{"compound": "α-cristobalite SiO2(101) surface with 4.9 NH2 groups per nm²", "system": "etch step (*O)3Si(OH) + H2O(g) + H2O(g) → (*O)2Si(OH)2 + *OH + H2O(g) (H2O breaking the Si-O back bond, with a second H2O as the proton's relay), 1.63 nm² slab model", "method": "rev-vdW-DF2//r²SCAN+rVV10", "remark": "r2SCAN+rVV10 missed its lab check on barriers; a lower path may exist; the surface is metastable, as it has a lower form", "barrier height ΔE‡ above the adsorbed pre-reaction complex [eV]": 1.58, "transition-state energy minus the sum of the isolated reactant energies [eV]": 0.49, "backward activation energy Ea,b (adsorbed products as reference) [eV]": 0.28}
{"compound": "H-Ge(100) surface (2×1, 1 H on each dimer atom)", "system": "etch step (*Ge)2GeH2 → the surface without it + GeH2(g) (GeH2 leaving; once the site has reacted with 1 H2), 1.28 nm² slab model", "method": "rev-vdW-DF2//r²SCAN+rVV10", "remark": "r2SCAN+rVV10 missed its lab check on barriers; a lower path may exist; no saddle was found", "E_act [eV]": 3.32}